4H-carborundum, complex formed by phosphorus substituting for carbon and vanadium substituting for silicon, 4H polytype, charge 0, spin 1, on the quasi-cubic site of C and the quasi-cubic site of Si, about C3v symmetry, nucleus: V with 4 C at 1.99 to 2.47 Å and 1 P at 2.28 Å, part of the defect and with the most spin | PBEsol on HSE06 geometries (remark: transition-metal guests' couplings missed their lab check; the orbital term is left out, and may be large) | isotropic ⁵¹V hyperfine coupling a -67.5 MHz | axial ⁵¹V hyperfine coupling b (A∥ = a + 2b) 33.6 MHz
m-ZrO2 (111) slab in vacuum (P21/c, 6 cation layers), Zr-site Gd doping in the outermost metal layer, 2 Gd and 1 vacant O site per 49 Å² of film, uncapped | r2SCAN+rVV10 (remark: not checked against measurements) | solution energy (taking up bixbyite Gd2O3 and giving off monoclinic ZrO2) -0.325 eV per Gd | change on doping in the vacuum-level step (face near the dopants minus far face) -0.28 eV